First-principles data

compound  space group  case  theory  remark  result
wurtzite CdSe  -  Fe interstitial  DFT-HSE06  -  d_NN(Fe–Se) at q = +2 2.42 angstrom; d_NN(Fe–Se) at q = +1 2.45 angstrom
rhombohedral Bi2Se3  R-3m  interstitial Fe  DFT-HSE06  this charge state isn't settled  d_NN(Fe–Se) at q = +3 2.34 angstrom; d_NN(Fe–Se) at q = +2 2.67 angstrom